Crystal, Symmetry, System, Functional, Remark, Result
4H-SiC, P63mc, "interstitial Ta, in the growth that favours it most", r2SCAN with HSE06 band edges, -, formation energy with Fermi level at valence band top (charge -1) 14.54 eV
tetragonal PW3 (101), "I-42m, #121", terminated by half a plane of P over W, r2SCAN meta-GGA, -, work function 4.5 eV
wurtzite aluminium nitride, -, Ga incorporated on the Al sublattice paired with the N vacancy (Ga_Al–V_N), PBE0, -, transition level above valence band (+3/+2) 1.20 eV; transition level above valence band (+2/+1) 1.21 eV; transition level above valence band (+1/0) 4.45 eV; transition level above valence band (0/-1) 4.88 eV; transition level above valence band (-1/-2) 5.59 eV
rhombohedral InScSe2, "R3m, #160", "interstitial Sc (Sc_i), in the growth environment that most promotes this defect", r2SCAN+rVV10 with HSE06 band edges, further charges may be stable, formation energy with Fermi level in mid gap 2.22 eV
orthorhombic PtSiTi (100), "Pnma, #62", terminated by Ti over Pt, r2SCAN meta-GGA, -, work function 3.1 eV
AgMgVO4, Pnma, Mo on V's site, r2SCAN with HSE06 band edges, further charges may be stable, unpaired electrons (charge +1) 0.00; unpaired electrons (charge 0) 1
grossite (monocalcium dialuminate), -, "Al vacancy (V_Al), at (0.12, 0.44, 0.74), Wyckoff 8f, defect E_form minimized over allowed chemical potentials", r2SCAN with HSE06 band edges, -, formation energy with Fermi level at valence band top (charge +3) 4.99 eV; formation energy with Fermi level at valence band top (charge +2) 4.49 eV; formation energy with Fermi level at valence band top (charge +1) 4.80 eV; formation energy with Fermi level at valence band top (charge 0) 6.07 eV; formation energy with Fermi level at valence band top (charge -1) 7.66 eV; formation energy with Fermi level at valence band top (charge -2) 9.44 eV
rhombohedral Ge2Nb2Ru3 (10-11), "R3m, #160", "terminated by Ge over Ru, Nb, Ru, Ge and Ru, from the bulk band edges", r2SCAN meta-GGA, -, ionization energy 4.5 eV
α-copper(II) diphosphate (10-1), -, "terminated by O over O (out of CuO), O (out of PO), P (out of PO), Cu (out of CuO) and O, from the bulk band edges", r2SCAN meta-GGA, -, ionization energy 8.1 eV
orthorhombic Ba3O4Sr (201), "Cmmm, #65", "terminated by Ba3O4Sr over Ba3O4Sr, from the bulk band edges", r2SCAN meta-GGA, -, electron affinity 0.9 eV
monoclinic Li3NbO4 (trilithium niobate), "P2/c, #13", "(011) face, terminated by Li2O over O, from the bulk band edges", HSE06 hybrid DFT, -, electron affinity 1.9 eV
alpha-stannous sulfide, -, "neutral S vacancy (V_S), sulfur chemical potential at its upper limit", r2SCAN+rVV10, -, unrelaxed formation energy 2.77 eV; change of net moment 0.0 μB
orthorhombic yttrium(III) fluoride, -, "S incorporated on the F sublattice (S_F), Wyckoff 4c, x = 0.48, y = 0.25, z = 0.91, in the chemical potential limit that most favors the defect", r2SCAN with HSE06 band edges, further charges may be stable, formation energy with Fermi level at valence band top (charge +3) -6.14 eV; formation energy with Fermi level at valence band top (charge +2) -3.42 eV; formation energy with Fermi level at valence band top (charge +1) -0.56 eV; formation energy with Fermi level at valence band top (charge 0) 2.79 eV; formation energy with Fermi level at valence band top (charge -1) 8.05 eV
monoclinic HfZrO4 (hafnium zirconate), "Pc, #7", "Mg incorporated on the Hf sublattice paired with Ti incorporated on the Hf sublattice (Mg_Hf–Ti_Hf), ordered alloy phase", HSE06 hybrid DFT, the host may rearrange around Mg_Hf–Ti_Hf(+1); the host may rearrange around Mg_Hf(+1); a lower state of Mg_Hf(+1) may be missing, binding energy (positive if they attract) (Mg_Hf(+1) + Ti_Hf(0) → Mg_Hf–Ti_Hf(+1)) 0.36 eV
triclinic O12Y4Zr3, "P-1, #2", "Al incorporated on the Zr sublattice (Al_Zr), on the 1a site, fractional coordinates 0, 0, 0", r2SCAN with HSE06 band edges, further charges may be stable, zero phonon line (electron capture at charge 0) 4.55 eV; relaxation energy (electron capture at charge 0) 1.30 eV; mean phonon energy (electron capture at charge 0) 59 meV; lower bound on the Huang Rhys factor (electron capture at charge 0) 22.1; classical barrier to nonradiative capture (electron capture at charge 0) 2.03 eV; emission peak if radiative (electron capture at charge 0) 3.25 eV
orthorhombic Sr(OH)2 (strontium dihydroxide), "Pnma, #62", "Y incorporated on the Sr sublattice (Y_Sr), in the growth environment that most promotes this defect", r2SCAN with HSE06 band edges, -, formation energy with Fermi level at valence band top (charge +1) -2.79 eV; formation energy with Fermi level at valence band top (charge 0) 2.87 eV; formation energy with Fermi level at valence band top (charge -1) 8.61 eV
sinnerite (As4Cu6S9), -, electron trapped by its own lattice distortion, r2SCAN meta-GGA, no self-trapped carrier was found, trapping energy 0.00 eV
Ca2Mg2GeSi, P4mm, "N on Ge's site, in the growth that favours it most", r2SCAN with HSE06 band edges, -, formation energy with Fermi level at valence band top (charge +1) 1.41 eV; formation energy with Fermi level at valence band top (charge 0) 1.77 eV
orthorhombic Bi4Cu4S9, "Pnma, #62", "Br incorporated on the S sublattice (Br_S), 4c site (0.03, 0.25, 0.88)", HSE06 hybrid DFT, -, transition level above valence band (+1/-1) 1.44 eV; transition level below conduction band (+1/-1) 0.11 eV
tetragonal AlGaSe4Sr, "P4/nbm, #125", "neutral Se vacancy (V_Se), selenium chemical potential at its upper limit", r2SCAN+rVV10, -, formation energy 3.1 eV
BiScO3, C2/c, "(20-1) surface, ending in half a plane of Sc over Bi, from the bulk band edges", HSE06 hybrid DFT, -, electron affinity 1.6 eV
monoclinic SiTa2Te4, "P2_1/c, #14", -, r2SCAN+rVV10, -, exfoliation energy 20.6 meV/Å²; exfoliation energy 73 meV/atom; layer ionisation energy 4.69 eV
hexagonal lanthanum sesquioxide, "P-3m1, #164", Al incorporated on the La sublattice paired with N incorporated on the O sublattice (Al_La–N_O), PBE0, N_O(+4) may not be converged, binding energy (positive if they attract) (Al_La(0) + N_O(+4) → Al_La–N_O(+4)) 1.49 eV
monoclinic zirconium(IV) oxide, -, O vacancy paired with the Zr vacancy (V_O–V_Zr), r2SCAN meta-GGA, v_Zr can rearrange into a lower defect, binding energy (positive if they attract) (v_O(+2) + v_Zr(-4) → v_O–v_Zr(-2)) 3.04 eV; binding energy (positive if they attract) (v_O(+1) + v_Zr(-4) → v_O–v_Zr(-3)) 1.77 eV